DFT results

## In4N3P [P3m1]
r²SCAN+SOC results
formation energy: -0.03 eV per atom

## Sc2Mn3Fe [R-3m]
HSE06 results
remark: doubtful
formation energy: 0.07 eV per atom

## Mg2ZrTiO6 [C2/m]
PBEsol results
formation energy: -3.02 eV per atom

## Ag8In3Sn [Imm2]
r2SCAN results
formation energy: -0.02 eV per atom

## Ca4N2ClI [R-3m]
r²SCAN+D4 results
remark: doubtful: it includes the strain energy of another functional's geometry
formation energy: -1.68 eV per atom

## Na2MgZrTe4 [P2/m]
PET-OMAD-S (machine-learned potential) results
formation energy: -0.89 eV per atom

## YHf2 [R-3m]
HSE06 results
formation energy: 0.13 eV per atom

## TaPdNi2Ge2 [P4mm]
SevenNet-0 (machine-learned potential) results
formation energy: -0.42 eV per atom

## ZnGa2Te2Se2 [C2]
rSCAN results
remark: doubtful: it includes the strain energy of another functional's geometry
formation energy: -0.61 eV per atom

## InGa2N3 [Imm2]
AM05 results
formation energy: -0.45 eV per atom

## ZrTiAs2O [C2/m]
HSE06 results
formation energy: -1.56 eV per atom

## Pt2NiAl [P4/mmm]
MACE-MPA-0 (machine-learned potential) results
formation energy: -0.69 eV per atom

## NbSi4C5 [P3m1]
HSE06 results
remark: doubtful: it includes the strain energy of another functional's geometry
formation energy: -0.11 eV per atom

## TaSe2H [R3m]
rev-vdW-DF2 results
formation energy: -0.76 eV per atom

## LiCdIrH6 [F-43m]
revTPSS results
formation energy: -0.13 eV per atom

## PtCu2Sn2 [P-6m2]
MS0 results
formation energy: -0.16 eV per atom

## PbGe6Si [P3m1]
mBEEF results
remark: doubtful: it includes the strain energy of another functional's geometry
formation energy: 0.15 eV per atom

## InPd5As [P4/mmm]
MACE-MPA-0 (machine-learned potential) results
formation energy: -0.49 eV per atom

## Ga2STe2 [Imm2]
SCAN results
formation energy: -0.46 eV per atom

## K3NaTe2 [P-4m2]
PBEsol results
formation energy: -0.95 eV per atom

## Ba3W2O9 [R-3m]
HSE06 results
formation energy: -2.70 eV per atom

## CdHg2SSe2 [Cmc21]
PBEsol results
formation energy: -0.33 eV per atom

## Li2SnPbSe3 [Cm]
r2SCAN results
formation energy: -0.89 eV per atom

## NaAgCdSiTe4 [I-4]
HSE06 results
formation energy: -0.46 eV per atom

## RuAuSn4 [P4/mmm]
HSE06 results
formation energy: -0.15 eV per atom

## LaCu2Zn2 [I4/mmm]
AM05 results
formation energy: -0.20 eV per atom

## NaLaHfSnO6 [R3]
r2SCAN results
formation energy: -2.93 eV per atom

## InAlBAs3 [P3m1]
MS0 results
formation energy: -0.05 eV per atom

## Al5N2As3 [R3m]
LAK results
remark: doubtful: it includes the strain energy of another functional's geometry
formation energy: -0.49 eV per atom

## Ge3Sn [C2/m]
LDA results
formation energy: 0.04 eV per atom

## SrGaAlTe2S2 [Pnc2]
WC results
formation energy: -1.01 eV per atom

## Ga4AlP4Sb [Imm2]
r2SCAN results
formation energy: -0.45 eV per atom